formula & symmetry & functional & remark & mass per unit volume [g/cm3] & a [Å] & Mn-site bond length averaged over the 12 nearest neighbours [Å] \\
\hline
PtPdMn2 & No. 99 & GGA-PBE & not the ground state & 11.98 & 2.840 & 2.686 \\